rev-vdW-DF2 predicts that an ordered monolayer of the sulfonic acid C18H38O3S (R-SO3H → RSO3* + ½ H2, R = octadecyl) on clean Rh(111) (remark: this kind of calculation missed its lab check) has a packing density with the lowest energy per molecule (out of 3.22, 4.02 and 4.6) of 4.60 molecules/nm².

optB88-vdW on rev-vdW-DF2 geometries predicts that an ordered monolayer of the thiol C12H26S (R-SH → RS* + H*, R = dodecyl, H* on a surface anion) on Al2O3(1-102) (α phase, clean surface) (remark: this kind of calculation missed its lab check) has a packing density with the lowest energy per molecule (out of 2.74 and 4.11) of 4.11 molecules/nm².